We ran PET-OMat-S (machine-learned potential) on Ni substituting for Au in L12 AuCu3 (Pm-3m) (1 in 8) and found that its substitutional energy is 0.3 eV.

We ran DD-RSH-CAM on a neutral S vacancy (site 3 of 7) in Hf3ZrS7Se (P3m1) (36-atom cell) and found that its computed HOMO-LUMO energy gap ΔEHL is 0.000 eV.

When a Re-for-Pb substitution (RePb) in rock-salt PbTe (12.5% Re doping) is calculated with r2SCAN+SOC (remark: doubtful: the moment doesn't fit the electron count, so bands are partly filled on this k-mesh), the total magnetic moment per cell is 0.801 μB, the largest single-site spin moment (m_max) is 0.666 μB and the largest orbital moment magnitude on any atom is 0.092 μB.

We ran LDA on InPt6Mg5 (Immm, #71) and found that its mean density of states in a window of roughly ±0.4 eV centred on EF is 0.228 states/eV per atom.